With transition-state theory on PBEsol with r2SCAN+rVV10's prefactor, we obtain for a single Co adatom on the Cu(100) surface alloy with 25 at.% Bi in the outermost layer (remark: not checked against measurements; the adatom is metastable, as it's lower once it enters or rearranges the surface; the added element's arrangement is assumed; the prefactor is assumed, and may be tenfold off; only a scale, as the barrier is under 3 kT) a rate per path of exchange with a surface atom (250 °C) of 2.4e+11 s⁻¹ and a rate per path of exchange with a surface atom (400 °C) of 4.3e+11 s⁻¹.